{"formula": "amorphous Si3N4 with 4.3 NH2 and 4.3 NH per nm²", "case": "etch step (*N)SiF3 + HF(g) + HF(g) → *NH + HF(g) + SiF4(g) (HF breaking the last Si-N back bond, with a second HF as the proton's relay; once the site has reacted with 2 HF; the site also has a dative bond to *NH2), at the Si that starts bonded to F at 1.61, F at 1.61, F at 1.63, N at 1.73 and N at 2.15 Å, whose 1.73 Å bond breaks, 1.16 nm² cell", "xc": "r2SCAN+rVV10", "remark": "its edge-sharing tetrahedra may be unusually reactive; one patch of a glass that a learned potential made; one site of one small amorphous model; the surface is metastable, as it has a lower form", "new N-H bond length in the product [Å]": 1.02}